| compound | space group | case | theory | remark | result |
|---|---|---|---|---|---|
| the gas-phase reaction CH3N(CH3)CHCHN(CH3)CH3 → CH3N(CH3)CHCHNCH3 + CH3 | - | - | PBE0-D3(BJ) | - | heat of reaction, ΔH, at 298 K 231.0 kJ mol⁻¹; entropy of reaction at 298 K and 1 bar 190 J/(mol K) |
| Ni4YB | #191 | - | HSE06 hybrid DFT | not checked against measurements; this method has a lower state, which isn't used | total Fermi surface area, summed over both spins 17.6 Å⁻²; ⟨vF⟩ 6.12 ×10⁵ m/s; N(EF) 0.231 states/(eV atom) |
| (-111)-oriented monoclinic HfO2 after surface hydroxylation (2.3 × 10¹⁴ terminal and 2.3 × 10¹⁴ bridging OH groups/cm²) | - | surface Hf atom (bonded to 7 O; 1.9 Å below the adsorbate-free surface's top heavy atom) beside reacted F2 (split into 2 × F (on Hf)), coverage 0.76 × 10¹⁴ cm⁻² | PBEsol ΔSCF on r²SCAN+rVV10 geometries | its lab check passed, but had no case like this; other products may be lower; less sure for a transition metal in a compound | hafnium 4f7/2 core-electron binding energy shift (ΔCEBE) from the same level in the substrate 0.25 eV |
| GaInZnO4 | #160 | Mg_Ga center, ordered model, q = -1, n_def = 1×10²⁰ cm⁻³, T = 300 K, BTE-RTA without phonon-carrier scattering | HSE06 (partly with r²SCAN force constants) + T-matrix and Boltzmann transport | the same calculation in r2SCAN missed its lab check on dopants that give free carriers; the defect's scattering is probably a little low; the real, disordered material conducts heat much less well | ν at 50% cumulative κL 1.8 THz; cutoff phonon mean free path for 50% accumulation of κ_lat 170 nm |
| rutile GeO2 | - | Ti_Ge center, most stable geometry for each charge state | HSE06 hybrid DFT | the supercell may bias an open shell's anisotropy; not checked against measurements | hydrostatic strain-induced shift in formation energy for charge state q = -1 at ΔV/V = -1.5%, with EF at the valence band maximum 143 meV; hydrostatic strain-induced shift in formation energy for charge state q = -1 at ΔV/V = +1.5%, with EF at the valence band maximum -136 meV; E_form(ε_biax = -2%) − E_form(ε_biax = 0), (001) plane, q = -1, EF = EV 197 meV; E_form(ε_biax = +2%) − E_form(ε_biax = 0), (001) plane, q = -1, EF = EV -122 meV; ΔEf (q = -1, EF = E_VBM) at -1% strain under uniaxial stress along [100] 29 meV; ΔEf (q = -1, EF = E_VBM) at +1% strain under uniaxial stress along [100] -16 meV |
| bare Ru(0001) surface | - | reaction Ru(cymene)(chd) → C16H21Ru* + H* (by C-H scission; Ru(cymene)(chd) = (1,3-cyclohexadiene)(p-cymene)ruthenium) at a full inhibitor layer of butanethiol (bound by BuSH → C4H9S* + ½ H2; 5.7 per nm²), less one molecule per cell,, in-plane cell area 1.57 nm² | rev-vdW-DF2//r²SCAN+rVV10 | not checked against measurements | reaction energy to the adsorbed products, relative to the separated reactants 0.26 eV |
| (100)-cut slab of θ-Al2O3 (C2/m) with 6 cationic layers and vacuum on both sides | - | planes indexed in a 11.8 Å × 2.9 Å × 5.6 Å cell, no surface passivation, after in-plane cell relaxation, using pre-relaxation areas | one-shot HSE06 on r²SCAN+rVV10 orbitals and geometries | this method missed its lab check; the k-mesh can miss a band edge | ionization energy from the bulk VBM averaged over both surfaces 7.88 eV |
| the gas-phase ion-pair formation e⁻ + Mo(NtBu)(NMe2) → Mo(NMe2)⁻ + NtBu⁺ (rearranged) + e⁻ | - | - | PBE0-D3(BJ)//ωB97X-D3(BJ) | not checked against measurements | 0 K thermochemical threshold energy 10.07 eV |